{"formula": "P2S8Zn3", "sg": "P-4n2", "case": "Li on the Zn site (site 2 of 2), substituted fraction x = 1/6", "xc": "RPBE+D3", "remark": "doubtful: it includes the strain energy of another functional's geometry", "substitution energy [eV]": 0.01}
{"formula": "Mo2S2SeTe", "sg": "P3m1", "case": "Bi on the Se site (site 1 of 2), substituted fraction x = 1/6", "xc": "LDA", "remark": "doubtful: it includes the strain energy of another functional's geometry", "substitution energy [eV]": 2.06}
{"formula": "fcc technetium", "case": "substitutional Ru, substituted fraction x = 1/27", "xc": "LAK", "remark": "doubtful: it includes the strain energy of another functional's geometry", "substitution energy [eV]": 0.06}
{"formula": "B3InP2Sb2", "sg": "R3m", "case": "Sn on the In site, substituted fraction x = 1/4", "xc": "PW91", "remark": "doubtful: it includes the strain energy of another functional's geometry", "substitution energy [eV]": 0.77}
{"formula": "ordered MoS0.75Te1.25", "sg": "Cm", "case": "Se on the S site (site 3 of 3), substituted fraction x = 1/6", "xc": "rVV10", "substitution energy [eV]": 0.51}
{"formula": "Al2NiRu", "sg": "Fm-3m", "case": "Pt on the Ni site, substituted fraction x = 1/8", "xc": "SevenNet-0 (machine-learned potential)", "substitution energy [eV]": -0.84}
{"formula": "MoReS2Te2", "sg": "Imm2", "case": "Bi substituting for Re, 1 in 4", "xc": "LDA", "remark": "doubtful: it includes the strain energy of another functional's geometry", "substitution energy [eV]": 2.62}
{"formula": "ordered GaTe0.5Se0.5", "sg": "P63mc", "case": "Zn on the Ga site (next to 1 Ga and 3 Te), substituted fraction x = 1/16", "xc": "PBE+D3(BJ)", "remark": "doubtful", "substitution energy [eV]": 0.63}